Q: What does r2SCAN+rVV10//rev-vdW-DF2 give for CH₃(ads) on Ru(101̄5) with an initial EtCp coverage of 1.8 per nm² (1.69 nm² cell) (remark: the same calculation in rev-vdW-DF2 missed its lab check on clean surfaces; the clean surface's cell may differ in width)?
A: The coverage-induced change in adsorption energy from the clean surface (positive if weaker) is 0.15 eV.

Task: estimate the optB88-vdW//rev-vdW-DF2 result for HCOOH on O-precovered Mo(110) (6.2 O/nm²) (1.12 nm² cell) (remark: the same calculation in rev-vdW-DF2 missed its lab check on clean surfaces).
Answer: coverage-induced change in adsorption energy from the clean surface (positive if weaker) 0.46 eV